compound	symmetry	system	theory	electronic density of states near the Fermi level (within about 0.2 eV) [states/eV per atom]
IrGaGe2	Cmcm	(110) surface, 7.1 Å film	vdW-DF3-opt2	0.427
B2 iron monosilicide	-	(110)-oriented surface, film thickness 9.7 Å	DFT (LDA)	0.579